Calculated properties

We ran r2SCAN + SOC on Rb2NaSrCl5 in Cmc21 and found that its spin splitting of the valence band is 9 meV, its valence-band spin-splitting coefficient α is 0.07 eV Å and its SOC-induced conduction-band spin splitting is 0.00 meV. When α-KAl(NH2)4 is calculated with r2SCAN + SOC, the spin splitting of the valence band is 0.00 meV and the SOC-induced conduction-band spin splitting is 0.00 meV. When C8H5NO2 in P-1 is calculated with r2SCAN + SOC, the spin splitting of the valence band is 0.00 meV, the valence-band spin-splitting coefficient α is 0.00 eV Å, the SOC-induced conduction-band spin splitting is 0.00 meV and the spin-splitting strength α in the conduction band is 0.00 eV Å. We ran r2SCAN + SOC on Cs4RbKBi2 in P-6m2 and found that its spin splitting of the valence band is 14 meV, its valence-band spin-splitting coefficient α is 0.17 eV Å and its SOC-induced conduction-band spin splitting is 0.00 meV.